* rhombohedral Al8 C3 N4 (R-3m), substitutional Se on the C site (Se_C) (4-fold site), 1 of 12 replaced: r²SCAN+SOC DOS within ~0.4 eV of E_F 0.049 states/eV per atom
* tetragonal Ba4Mg4Pb3Ge (barium magnesium lead germanide) (I4mm): mTASK DOS within ~0.4 eV of E_F 0.040 states/eV per atom